First-principles data

compound	case	functional	remark	O-H stretching frequency in the harmonic approximation [cm^-1]	O-H bond length [Å]	Bader charge on H [e]
interstitial H in amorphous Ga-Zn oxide (Ga:Zn = 2:1)	charge +1, as a hydroxyl whose O is bonded to Ga at 1.90 Å, Zn at 2.11 Å, Zn at 2.14 Å, with the next O 1.6 Å from H	r2SCAN	a learned potential made the glass; this method's wavenumbers just missed their lab check	2992	1.000	0.61